DFT results

We ran r2SCAN on Hf2TiN3 (P-3m1) and found that its ΔEf is -1.91 eV per atom.

We ran r2SCAN+rVV10 on tetragonal AgIn16Ga15Sb32 (#119) and found that its ΔEf is -0.16 eV per atom.

When orthorhombic Ba5Pd6 (#65) is calculated with r2SCAN, the ΔEf is -0.57 eV per atom.

We ran r2SCAN+rVV10 on monoclinic Na2Pb2S3 (#12) and found that its ΔEf is -0.89 eV per atom.

We ran HSEsol on tetragonal InAsS4 (#82) and found that its ΔEf is -0.28 eV per atom.

When monoclinic CuCdGaS3 (#8) is calculated with r2SCAN, the ΔEf is -0.72 eV per atom.

We ran r2SCAN+rVV10 on BeO (P42/mnm) and found that its ΔEf is -3.00 eV per atom. Measurements on BeO (bromellite, P63mc) find a formation enthalpy of -609.4 kJ/mol (298.15 K).

We ran r2SCAN+rVV10 on cubic BaF2 (Fm-3m) and found that its ΔEf is -4.22 eV per atom. In experiments on it, the formation enthalpy is -1207.1 kJ/mol (298 K).

We ran r2SCAN+rVV10 on monoclinic In8Te12Se3 (#15) and found that its ΔEf is -0.44 eV per atom.

When orthorhombic Ba2PdO4 (#55) is calculated with r2SCAN, the ΔEf is -1.83 eV per atom.

We ran r2SCAN on orthorhombic Y5Si4 (#62) and found that its ΔEf is -0.83 eV per atom.

We ran HSE06 on cubic Ni2TiO4 (#227) and found that its ΔEf is -2.23 eV per atom.

When CdSnGeAsP (P1) is calculated with r2SCAN+rVV10, the ΔEf is -0.10 eV per atom.

We ran r2SCAN on Ba8Ta7WO16N8 (P4mm) and found that its ΔEf is -2.55 eV per atom.

We ran r2SCAN on hexagonal AuCd5 (#189) (no spin) and found that its ΔEf is -0.08 eV per atom.

We ran r2SCAN on monoclinic Ba2Cu3VS6 (#15) and found that its ΔEf is -1.26 eV per atom.

We ran r2SCAN on monoclinic NiOsSb4 (#14) and found that its ΔEf is -0.08 eV per atom.

We ran MS2 on tetragonal ZnBeGe2N4 (#82) and found that its ΔEf is -0.45 eV per atom.

We ran r2SCAN on monoclinic Ge2Nb2O7 (#4) and found that its ΔEf is -2.21 eV per atom.

When cubic LiAu3Ga (#198) is calculated with r2SCAN, the ΔEf is -0.27 eV per atom.

When HoCoSi2 (Cmcm) is calculated with r2SCAN, the ΔEf is -0.76 eV per atom.

We ran r2SCAN on rhombohedral InF3 (#167) (no spin) and found that its ΔEf is -2.81 eV per atom. Experiment gives InF3 (R-3c) a formation enthalpy of -1189 kJ/mol.

We ran r2SCAN on hexagonal Ti15Mo (#187) and found that its ΔEf is 0.06 eV per atom.

We ran r2SCAN+rVV10 on Cu(H2PO2)2 (P21/c) and found that its ΔEf is -1.05 eV per atom.

We ran r2SCAN on rhombohedral Al4C3 (no spin) and found that its ΔEf is -0.22 eV per atom. Experiment gives Al4C3 (R-3m) a formation enthalpy of -209 kJ/mol (298 K).

When monoclinic La24In7SbO48 (#8) is calculated with r2SCANh, the ΔEf is -3.22 eV per atom.

We ran r2SCAN0 on Na6Mo10O33 (P-1) and found that its ΔEf is -2.07 eV per atom.

When Sr3La4O9 (Cc) is calculated with r2SCAN, the ΔEf is -3.38 eV per atom.

We ran r2SCAN on cubic pyrochlore Sc2Ge2O7 and found that its ΔEf is -2.77 eV per atom.

We ran r2SCAN+rVV10 on monoclinic NaSbI4 (#13) and found that its ΔEf is -0.73 eV per atom.

When monoclinic Ba3Sn2P4 (#14) is calculated with r2SCAN, the ΔEf is -0.95 eV per atom.

We ran r2SCAN+rVV10 on hexagonal SrIn2P2 (#194) and found that its ΔEf is -0.78 eV per atom.